Q: What does optB88-vdW//rev-vdW-DF2 give for the surface reaction (CH3)3CNH2_ads → CH3C(CH2)(CH3)NH2_ads + H_ads on single-crystal Ru(0001) (remark: the same calculation in rev-vdW-DF2 missed its lab check)?
A: The forward activation barrier from the adsorbed reactant is 0.69 eV and the transition-state level on the energy profile, with the gas-phase reactant as zero is -0.79 eV.

Q: What does RPBE//rev-vdW-DF2 give for the surface reaction CH3CHCH2_ads → CH2CHCH2_ads + H_ads on single-crystal Mo(110)?
A: The forward activation barrier from the adsorbed reactant is 0.44 eV and the transition-state level on the energy profile, with the gas-phase reactant as zero is -0.28 eV.